First-principles data

With HSE06 on r2SCAN geometries, we obtain for an H atom (neighbours Ga at 1.52 Å (which has 3 O); nearest O at 2.46 and 2.69 Å) at an O vacancy holding two H (charge 0; as two H on metals; the missing O was bonded to 2 In and 1 Ga; nearest metals Ga at 1.8 Å, In at 2.3 Å, Zn at 2.8 Å, In at 2.9 Å and Zn at 3.5 Å) in amorphous InGaZnO4 (cooled at 270 K/ps) (remark: such values missed their lab check, which had only other elements; a learned potential made the glass; includes a lasting rearrangement of the glass) a quadrupole coupling C_Q of ²H of 0.086 MHz and a field-gradient asymmetry η of 0.06.
Calculations on an H atom (of a hydroxyl; nearest O at 0.985 and 1.72 Å; its O has Zn at 2.04 Å (which has 5 O), In at 2.13 Å (6 O), In at 2.47 Å (4 O)) at interstitial H (charge -1; as a hydroxyl; nearest metals Zn at 2.4 Å, In at 2.5 Å, In at 2.6 Å, In at 2.9 Å and In at 3.1 Å) in amorphous oxide with a metal composition of In:Ga:Zn = 5:1:3 with LAK on r2SCAN geometries (remark: such values missed their lab check, which had only other elements; a learned potential made the glass; it may ionize in a larger cell; metals trap two of the electrons, and in HSE06 such forms are almost never as stable as charge +1; includes a lasting rearrangement of the glass) yield a quadrupole coupling C_Q of ²H of 0.233 MHz and a field-gradient asymmetry η of 0.07.